DFT results

* O vacancy near the interface of SiO₂ on Si₀.₇₅Ge₀.₂₅(001) at the in-plane lattice constant of Si, 5.7 Å into the amorphous SiO2 from interface 1, total charge 0, reaction: Si-Si + H2O → Si-OH + H-Si: HISS + transition-state theory with a kT/h prefactor (remark: one path at one site in one model; not checked against measurements) common logarithm of the forward rate coefficient in s⁻¹, with zero-point correction, at 125 °C -1.4, common logarithm of the forward rate coefficient in s⁻¹, with zero-point correction, at 400 °C 4.7, log10 k_r (s⁻¹, ZPE-corrected, T = 125 °C) -30.1, log10 k_r (s⁻¹, ZPE-corrected, T = 400 °C) -12.3
* bare Ru(0001), dichlorobis(cyclopentadienyl)hafnium adsorbed on a full inhibitor layer of bis(dimethylamino)dimethylsilane (bound by SiMe2(NMe2)2 → SiC6H17N2* + ½ H2; 1.9 per nm²), 1.57 nm² cell: optB88-vdW//r²SCAN+rVV10 (remark: not checked against measurements) non-dissociative adsorption energy (negative if bound) -0.81 eV
* amorphous InGaZnO4 (cooled at 270 K/ps), O atom (neighbours In at 2.06 Å (which has 5 O), In at 2.06 Å (5 O), In at 2.10 Å (5 O); 3.3 Å from the defect) at an O vacancy (charge 0; the missing O was bonded to 2 In and 1 Ga; nearest metals Ga at 1.6 Å, In at 1.7 Å, In at 2.5 Å, In at 3.5 Å and In at 3.5 Å): r²SCAN with half a core hole (remark: such values missed their lab check; a learned potential made the glass) E_onset(with defect) − E_onset(without defect) for the same atom's O K-edge absorption -0.02 eV, shift of the intensity-weighted mean energy of the O K-edge absorption vs. the same atom with the defect absent 0.05 eV
* amorphous Si3N4 with 4.3 NH2 and 4.3 NH per nm², trihydrido(trimethylamine)aluminium adsorbed, 1.16 nm² cell: transition-state theory on HSE06-D3(BJ)//r²SCAN+rVV10 (remark: not checked against measurements; one patch of a glass that a learned potential made; the slab has a lower form) activation energy for molecular desorption from the Arrhenius equation at 250 °C 1.10 eV, log10 of the molecular desorption rate constant in s⁻¹ at 150 °C 4.4, log10 of the molecular desorption rate constant in s⁻¹ at 250 °C 7.0, log10 of the molecular desorption rate constant in s⁻¹ at 350 °C 8.6, log10 of the molecular desorption rate constant in s⁻¹ at 450 °C 9.8
* a-SiO₂ (4.1 OH/nm²), reaction Ru(tmm)(CO)3 → Ru(tmm)(CO)2* + CO (Ru(tmm)(CO)3 = tricarbonyl(trimethylenemethane)ruthenium) at a full inhibitor layer of butanoic acid (bound by nPrCOOH + OH* → C4H7O2* + H2O; 3.4 per nm²), cell footprint 1.45 nm²: r²SCAN+rVV10 (remark: not checked against measurements; one patch of a glass that a learned potential made; the separated products may be too high; the slab has a lower form) ΔE_rxn (separated reactants → separated products) 1.43 eV
* isolated Co⁰–Sr⁰ atom pair, zero of energy at infinitely separated atoms, lowest electronic state obtained: scalar-relativistic ωB97M-V (remark: not checked against measurements) interaction energy at a separation of 1.2 Å 38.71 eV, interaction energy at a separation of 1.3 Å 23.68 eV, interaction energy at a separation of 1.4 Å 14.43 eV, interaction energy at a separation of 1.5 Å 8.857 eV, interaction energy at a separation of 1.6 Å 5.634 eV, interaction energy at a separation of 1.8 Å 2.639 eV
* isolated slab with 8 metal-atom layers built from bulk P21/c Hf₀.₅Zr₀.₅O₂ in the (-101) orientation, Hf/Zr alternating plane by plane, 2×1 in-plane cell, unpassivated: r²SCAN+rVV10 (remark: not checked against measurements) eff. coordination no., cation layer 1 from the surface, avg. of both faces 4.8, eff. coordination no., cation layer 2 from the surface, avg. of both faces 6.8, eff. coordination no., cation layer 3 from the surface, avg. of both faces 6.9, eff. coordination no., cation layer 4 from the surface, avg. of both faces 6.8
* layered hexagonal (held flat) Al0.83Sc0.17N with Lu on 12.5% of the cation sites, stress-free, one quasi-random Al34Sc8Lu6N48 cell: LDA (remark: not checked against measurements) energy relative to the wurtzite phase 79.2 meV per formula unit
* (2×1) oxygen-covered Mo(110) surface (½ ML in threefold sites), reaction H2 → H* + H* (on the surface's metal atoms), 10 Pa gas pressure, 1.12 nm² cell: transition-state theory on optB88-vdW//r²SCAN+rVV10 (remark: r2SCAN+rVV10 missed its lab check on barriers; assumes that the H is carried off) log10 of the net turnover frequency in s⁻¹ at 150 °C, neglecting competing reactions 1.7, log10 of the net turnover frequency in s⁻¹ at 250 °C, neglecting competing reactions 1.9, log10 of the net turnover frequency in s⁻¹ at 350 °C, neglecting competing reactions 2.0, log10 of the net turnover frequency in s⁻¹ at 450 °C, neglecting competing reactions 2.1
* adsorbed SiCl₃ on bare Cu(111), coverage 1.14 × 10¹⁴ cm⁻², molecular state: rev-vdW-DF2 d_min(Si_ads-Cu_surf) 2.26 Å
* amorphous TiO2 with 4.1 OH per nm², reaction O-H* + MoO2Cl2 → O-MoO2Cl* + HCl at a full inhibitor layer of bis(dimethylamino)dimethylsilane (bound by SiMe2(NMe2)2 + H* → SiC4H12N* + C2H7N; 2.0 per nm²), 1.46 nm² cell, gas at 10 Pa: transition-state theory on rev-vdW-DF2//r²SCAN+rVV10 (remark: not checked against measurements; one patch of a glass that a learned potential made; with estimated vibrations) Arrhenius activation energy of the reaction from the adsorbed state at 400 °C 1.11 eV, log10(k/s⁻¹) from the adsorbed state at 400 °C 4.9, log10 of the reverse rate constant in s⁻¹ at 400 °C 10.2, log10 of the reactive sticking coefficient at 400 °C -5.6
* first transition state in the aqueous oxidation of the In-P bond of InCl2(H2O)-PH2 (a cluster model of InP) by H2O2, 3 further explicit waters, etchant at 1 mol/L, multistep oxidation; at this point: H transfer: ωB97M-V/SMD//B3LYP-D4 Wiberg bond index of the In–P bond to the leaving group 0.73, IAO partial charge of the central In 1.15 e, partial charge on the leaving phosphorus from intrinsic atomic orbital analysis 0.02 e
* SiH₃CH₃ on Ru/Si-terminated RuSi(110) (CsCl prototype): rev-vdW-DF2 d_min(Si–Ru), adsorbate Si to surface Ru 2.48 Å, d_min(H–Ru), adsorbate H to surface Ru 1.68 Å, d_C–H of the adsorbed species 1.10 Å, d_C–Si of the adsorbed species 1.88 Å, length of the longest Si-H bond within the adsorbed species 1.81 Å
* tetragonal (P42/nmc) ZrO2 with Pb on 9.38% of the cation sites and compensating vacancies on 4.69% of the O sites, stress-free, one quasi-random Zr29Pb3O61 cell: r²SCAN+rVV10 (remark: the tetragonal cell is distorted, and is tetragonal only on average) density ρ 6.428 g cm⁻³, effective frequency of the polar lattice vibrations 264 1/cm
* H-atom loss on electron ionization of gaseous MoHF₅ (products: MoF₅⁺ + H + 2 e⁻): CCSD(T)//ωB97X-D3(BJ) (remark: not checked against measurements; some of this molecule's thresholds have a large triples correction) thermochemical onset at 0 K 11.27 eV
* Si₀.₅Ge₀.₅(100)-(2×1) surface, each dimer atom capped by one H, etch step (*Ge)(*GeH)(*Si)SiH + HCl(g) → (*Ge)(*GeH)(*Si)SiCl + H2(g) (HCl replacing H), one Si at the site coordinated before the step to H at 1.49 Å, Si at 2.36 Å and Ge at 2.40 and 2.45 Å, 1.22 nm² simulation cell: transition-state theory on ωB97M-V//r²SCAN+rVV10 (remark: r2SCAN+rVV10 missed its lab check on barriers; one random arrangement of the alloy) lg(r/s⁻¹) per free surface site at 25 °C, starting from the gas at a pressure of 1 Torr -16.7, lg(r/s⁻¹) per free surface site at 250 °C, starting from the gas at a pressure of 1 Torr -8.1, lg(r/s⁻¹) per free surface site at 600 °C, starting from the gas at a pressure of 1 Torr -3.3, log10 of the surface reaction rate constant in s⁻¹ at 25 °C, from the adsorbed state -10.2, log10 of the surface reaction rate constant in s⁻¹ at 250 °C, from the adsorbed state -0.6
* bare W(110) versus amorphous Si₃N₄ with 4.3 NH₂ and 4.3 NH per nm², initial uptake of bis(cyclopentadienyl)dimethylhafnium after the inhibitor butanal (100 Pa; a full layer wherever it stays), p_precursor = 10 Pa: transition-state theory on optB88-vdW//r²SCAN+rVV10 (no better than guessing on published processes) (remark: r2SCAN+rVV10 missed its lab check on sticking probabilities; first steps on ideal surfaces, not a film's selectivity; one patch of a glass that a learned potential made; the slab has a lower form; this approach missed its lab check on selectivity; uptake on W(110) is rough) log10[uptake rate on W(110) / uptake rate on Si₃N₄] at 150 °C 3.8, log10[uptake rate on W(110) / uptake rate on Si₃N₄] at 250 °C 3.2
* isolated Mg⁰–Zn⁰ atom pair, zero of energy at infinitely separated atoms, lowest electronic state obtained: scalar-relativistic Hartree-Fock (remark: not checked against measurements) interaction energy at a separation of 0.5 Å 718.1 eV, interaction energy at a separation of 0.6 Å 416.9 eV, interaction energy at a separation of 0.7 Å 255.8 eV, interaction energy at a separation of 0.8 Å 154.8 eV, interaction energy at a separation of 0.9 Å 94.11 eV, interaction energy at a separation of 1 Å 59.12 eV
* aqueous HP2O7³⁻, singlet, protonated at phosphoryl O; ligand, in any protonation state: pyrophosphate: ωB97M-V/SMD//B3LYP-D4 with no outer waters orbital energy of the HOMO -8.922 eV, lowest virtual orbital energy ε_L (possibly a diffuse state) 1.049 eV, continuum-model energy of solvation -1873.4 kJ/mol, dipole moment μ about the centre of mass 8.64 D
* Cl-passivated Si(111), reaction H2(g) + Cl* → H* + HCl(g) (exchange with a surface group; the two bonds swap partners) at a surface Si atom, cell cross-section 1.15 nm² parallel to the surface: RPBE//r²SCAN+rVV10 (remark: not checked against measurements) E_ads before reaction (negative = bound) 0.00 eV, ΔE_rxn from the separated reactants to the separated products 0.39 eV, reaction energy to the adsorbed product state, referenced to the separated reactants, before desorption 0.44 eV, desorption energy of the volatile product -0.05 eV
* electron-induced dipolar dissociation of gaseous SiH₃OO into O⁻ and rearranged SiH₃O⁺, parent molecule: silylperoxyl radical: CCSD(T)//ωB97X-D3(BJ) (remark: not checked against measurements) thermochemical onset at 0 K 7.34 eV
* InP [F-43m], antimony on a phosphorus site at a coherent twin boundary (CTB) on (111), rotational twin, q = 0, referenced to the corresponding bulk site: PBEsol on rescaled r²SCAN geometries (VASP) (remark: not checked against measurements) relative energy of the site with local hexagonal stacking 1.3 Å from the fault midplane on the cation-face side -0.003 eV, relative energy of the site in a cubic-stacked layer 2.1 Å from the fault centre towards the anion-terminated face -0.002 eV
* amorphous Al2O3 with 7.2 OH per nm², inhibitor layer of FC6H4NH2 (bound by FC6H4NH2 + OH* → C6H5NF* + H2O), 1.11 nm² cell, 0.9 molecules per nm²: r²SCAN+rVV10 (remark: one patch of a glass that a learned potential made; the slab has a lower form) van der Waals surface coverage 0.36, maximum pinhole diameter 7.2 Å, mean height of the topmost atoms of the molecules above the surface 1.6 Å
* an isolated pair of neutral Kr and Xe atoms, lowest electronic state found, relative to the separate atoms: scalar-relativistic MP2 (remark: the same calculation in r2SCAN missed its lab check on noble gases' repulsion below 80 eV) interaction energy at a separation of 1.1 Å 180.4 eV, interaction energy at a separation of 1.2 Å 128.0 eV, interaction energy at a separation of 1.3 Å 91.53 eV, interaction energy at a separation of 1.4 Å 65.99 eV, interaction energy at a separation of 1.5 Å 48.42 eV, interaction energy at a separation of 1.6 Å 36.29 eV